Simulation summary

At the GGA-PBEsol level, Al<sub>5</sub>AsPSb<sub>3</sub> [Cm] shows a Vickers hardness (empirical estimate) of 5.014 GPa, a longitudinal speed of sound in a polycrystal of 5.238 km/s, a transverse speed of sound in a polycrystal of 2.928 km/s and an elastic Debye temperature of 327.6 K.

According to AM05, Cu<sub>i</sub>[0] in Cu<sub>2</sub>O<sub>8</sub>Sr<sub>5</sub> [I4/mmm] (periodic cell with 45 atoms) (remark: doubtful) has a net spin moment of the cell of 0.171 μB and a largest spin moment on one atom of 0.048 μB.

At the BEEF-vdW level, W substituting for Mo (3-fold site) in HfMoCN [P31m] (1 in 9) (remark: doubtful: it includes the strain energy of another functional's geometry) shows a substitution energy of 0.16 eV.

According to mTASK, v<sub>Tl</sub>[0] in AlLi<sub>2</sub>Se<sub>4</sub>Tl [I-4] (periodic cell with 40 atoms) has a calculated widest gap near the Fermi level of 1.436 eV and a calculated gap between filled and empty levels of 0.802 eV.

According to r²SCAN, S<sub>Te</sub>[0] (site 2 of 3) in SSe<sub>2</sub>Te<sub>3</sub>Zn<sub>6</sub> [Cm] (24-atom cell, chemical potentials of the pure elements) has a formation energy of -0.78 eV.

According to r²SCAN, a neutral C interstitial in Ta2VMoC2 [P3m1] (24-atom cell) has a largest shift of a host atom of 0.149 Å.

At the MACE-MPA-0 (machine-learned potential) level, the (100) surface of WVO4 [P-421m] (9.4 Å film) shows a surface energy of 1.20 J/m².

At the HSE06 level, BaBrN<sub>3</sub> [P2<sub>1</sub>/m] shows a calculated band gap of 5.27 eV.

At the v2-sregTM level, the (110) surface of Zn3In [Cmcm] (9.7 Å film) shows a work function of 4.04 eV.

According to r²SCAN, Ba<sub>2</sub>BiCu<sub>3</sub>O<sub>6</sub> [P4/mmm] has a lattice constant a of 3.880 Å and a lattice constant c of 12.06 Å.

According to r²SCAN, a (110)-oriented surface of Se<sub>8</sub>Sn<sub>2</sub>Zr<sub>3</sub> [C2/m] (13.3 Å slab) has an ionization potential of 5.39 eV.

According to GGA-PBEsol, AlIn<sub>3</sub>O<sub>6</sub> [P-6m2] has a formation energy of -1.91 eV per atom.

According to GGA-PBEsol, CrSbSe [P2<sub>1</sub>3] has a formation energy of -0.17 eV per atom.

According to rVV10, Pt<sub>2</sub>TaV [C2/m] (remark: doubtful: it includes the strain energy of another functional's geometry) has a formation energy of -0.52 eV per atom.

At the HSE06 level, Ba2Se3S [P1] (remark: doubtful: differences from other cells or methods may come from unequal k-meshes, smearings or other settings) shows a calculated widest gap near the Fermi level of 1.689 eV and a calculated gap between filled and empty levels of 1.689 eV.

At the GGA-PBEsol level, a (100)-oriented surface of In<sub>5</sub>P<sub>4</sub>Sb [Imm2] (8.5 Å slab) shows an electron affinity of 3.94 eV.